Task: estimate the HISS result for tetragonal HfIrRuSi$_2$ (I$\bar{4}$m2).
Answer: calculated band gap 0.00 eV

Task: estimate the evGW0@r2SCAN result for rhombohedral BiS$_2$Tl (R3m).
Answer: calculated band gap 1.30 eV
As measured, BiS2Tl (R-3m) has a band gap of 0.4 eV.

Task: estimate the MACE-MPA-0+D3(BJ) (machine-learned potential) result for Cu2CdGeTe4 (I-42m) (remark: without LO-TO splitting).
Answer: top optical phonon 214 cm-1

Q: What does mBJ give for cubic AgBiCl$_6$Rb$_2$ (Fm$\bar{3}$m) (using the Cs$_2$AgBiCl$_6$ cell parameters)?
A: The mean electron mass is 0.50 m_e.

Task: estimate the PBEsol result for ZrSb2 (P4/nmm).
Answer: phonon-limited resistivity at 300 K 36.1 μΩ cm

Q: What does r2SCAN give for L12 Ir$_3$Ti?
A: The density is 18.16 g/cm³, the mean distance to the nearest neighbour is 2.723 Å, the lattice constant a is 3.851 Å and the mean distance from the Ir site to its 12 nearest neighbours is 2.723 Å.
Experiment gives it a = 3.858 Å (AuCu3 type).

Task: estimate the WC result for orthorhombic CuIn$_2$LaSi (Imm2) (remark: doubtful: it includes the strain energy of another functional's geometry).
Answer: energy of formation -0.27 eV/atom

Task: estimate the OFR2 result for tetragonal MoSn$_2$ (I4/mcm).
Answer: volume 20.4 Å³/atom

Q: What does GFN1-xTB (tight binding) give for tetragonal ordered Sn$_{0.125}$Si$_{0.875}$ (I$\bar{4}$2m)?
A: The volume is 22.9 Å³/atom.

Task: estimate the PBEsol result for chalcopyrite AgAlSe$_2$ (I$\bar{4}$2d) (remark: doubtful).
Answer: mean electronic relative permittivity 7.386, mean lattice thermal conductivity at 300 K 1.023 W/(m K), lattice thermal conductivity across the c axis at 300 K 1.099 W/(m K), lattice thermal conductivity along the c axis at 300 K 0.871 W/(m K), mean lattice thermal conductivity at 300 K with a single isotope of each element 1.027 W/(m K) and long-wavelength refractive index (mean over directions) 2.718
When it is measured, the refractive index is 2.47 (chalcopyrite).

Q: What does r2SCAN give for hexagonal AuCuGa$_2$O$_4$ (P$\bar{6}$m2) (at 8 GPa)?
A: The volume is 11.0 Å³/atom.

Task: estimate the r2SCAN result for monoclinic GaKSe$_2$ (C2/c) (+2.4% biaxial strain in (001), no Poisson relaxation) (remark: without LO-TO splitting).
Answer: top optical phonon 282 cm-1